crystal & symmetry & system & theory & result \\
\hline
La2Zn2In & P4/mbm & (100) surface, 7.2 Å film & DFT (r2SCAN) & work function φ 2.7 eV \\
Bi3Pt4SbAs4 & R3, no. 146 & - & DFT (r2SCAN) & volume per atom 21 Å³/atom \\